{"compound": "monoclinic HfO₂", "system": "Cu–Zr complex (Cuᵢ–Zr(Hf)), charge 0, spin 1/2, about C1 symmetry, nucleus: O with 3 Hf at 2.12 to 2.22 Å and 1 Zr at 2.32 Å, 2.32 Å from the atom with the most spin", "method": "r2SCAN on HSE06 geometries", "remark": "this charge is never the stable one", "¹⁷O quadrupolar coupling constant C_Q [MHz]": -0.51, "Voronoi spin population of the atom [electrons]": 0.057}